DFT results

alpha-cristobalite SiO2 (101) surface carrying 4.9 × 10¹⁴ single silanols/cm², band of the bend of OH bonded to Si (mixed with the Si-O stretch of OH bonded to Si; motion of the slab's own bonds; one mode per cell) at the reacting site after the step O-MoOCl3* + H2S → O-MoOCl2(SH)* + HCl (earlier: MoOCl4 binds at O-H and loses Cl as HCl), cell covering 1.6 square nanometres
functional: r2SCAN+rVV10
remark: such values missed their lab check in r2SCAN+rVV10; the product may have lower forms; less sure, as it couples to atoms that were held
harm. freq.: 882 cm-1